DFT results

Calculations on Zr2VS4Se2 [P3m1] (4 GPa) with optPBE-vdW yield a net magnetization of 0.1 μB per atom.

Calculations on EuCo4P3 [P4/mmm] with PBEsol+U yield a net magnetization of 0.9 μB per atom.

Calculations on infinite-layer LaNiO2 with PBEsol+SOC yield a net magnetization of 0.0 μB per atom.

Calculations on Ca4Mn4P4CN3 [I4mm] with DFT (LDA) yield a net magnetization of 0.2 μB per atom.

With BLYP, we obtain for Pt2Ni [Cmcm] (using the Ir2Ni cell parameters) a net magnetization of 0.4 μB per atom.

With DFT (r2SCAN), we obtain for BiVCl6 [R-3] (+2% uniaxial strain along [0001], other dimensions held) a net magnetization of 0.2 μB per atom.

With DFT-PBEsol, we obtain for Sr3NiN2O [P4/mmm] (ε_biax = -0.75% in the (001) plane) a net magnetization of 0.0 μB per atom.

With DFT-PBEsol, we obtain for MnAu14Sn [P4/mmm] a net magnetization of 0.3 μB per atom.

Experimentally, unstrained Fe3Al (Fm-3m) has a saturation moment per atom of 1.3 μB. With DFT (r2SCAN), we obtain for D03-ordered Fe3Al (-3.6% axial strain along [111] at fixed cross-section) a net magnetization of 1.8 μB per atom.

With DFT-PBEsol, we obtain for PtCo3Ga4 [R3] a net magnetization of 0.1 μB per atom.

With SCAN+rVV10, we obtain for Ti2MnFeIr2Al2 [P-4m2] (on the lattice of Hf2MnFeIr2Al2) a net magnetization of 0.5 μB per atom.

With DFT (r2SCAN), we obtain for NpSn3 [Pm-3m] (under biaxial strain of +4.5% in the (001) plane, other dimensions fixed) a net magnetization of 0.0 μB per atom.

With DFT (LDA), we obtain for MnFe2PtNi4 [P4/mmm] a net magnetization of 1.2 μB per atom.

With DFT-PBEsol, we obtain for Cu2MnSbS4 [Fmm2] (magnetic ordering: 120° spiral) a net magnetization of 0.0 μB per atom.

With TPSS, we obtain for FeIr2Zn [P4/mmm] (+1% biaxial strain in the (001) plane) a net magnetization of 0.0 μB per atom.

Calculations on CaMnO2 [P4/mmm] (ferromagnetic alignment) with WC yield a net magnetization of 0.8 μB per atom.

With DFT-PBEsol, we obtain for Ba3IrO6 [C2/m] (ε_biax = +2.4% in the (010) plane) (remark: doubtful: two programs disagree under PBEsol) a net magnetization of 0.3 μB per atom.

With PBEsol+U, we obtain for BaCuNiF6 [C2] (remark: doubtful: the run may have ended in a false, metastable or unconverged electronic or spin state) a net magnetization of 0.2 μB per atom.

Calculations on Cr3PtAu4 [P2/m] with hybrid DFT (HSE06) yield a net magnetization of 0.0 μB per atom.

With mBEEF, we obtain for RbPrS2 [R-3m] a net magnetization of 0.5 μB per atom.

Calculations on CrPt2In [P4/mmm] (under biaxial strain of +2.4% in the (001) plane, other dimensions fixed) with MN15-L yield a net magnetization of 0.0 μB per atom.

With LAK, we obtain for RbRuF6 [R-3m] a net magnetization of 0.4 μB per atom.

With BLYP, we obtain for MnFe5Pd2 [Pmmm] a net magnetization of 2.3 μB per atom.

With rSCAN, we obtain for CoGaGe [P4/nmm] (ε_biax = -2.4% in the (001) plane) a net magnetization of 0.2 μB per atom.